According to GGA-PBEsol, CsH2PO4 in P21/m (-4.5% uniaxial strain along [001]) (remark: doubtful: two programs disagree under PBEsol) has a lowest optical-branch frequency at the BZ center (negative for an imaginary mode) of -397.2 cm^-1.

At the PET-OMat-S (machine-learned potential) level, AuCuV<sub>2</sub>S<sub>4</sub> in P-6m2 shows a lowest optical-branch frequency at the BZ center (negative for an imaginary mode) of 40.58 cm^-1.

At the MACE-MPA-0 (machine-learned potential) level, Ru<sub>4</sub>CoPtNi<sub>2</sub> in P4/mmm shows a lowest optical-branch frequency at the BZ center (negative for an imaginary mode) of 103.8 cm^-1.

According to PET-OMat-S+D3(BJ) (machine-learned potential), 2H beta-GaSe (+1.6% equibiaxial strain in (0001), other strain components zero) has a lowest optical-branch frequency at the BZ center (negative for an imaginary mode) of 17.36 cm^-1.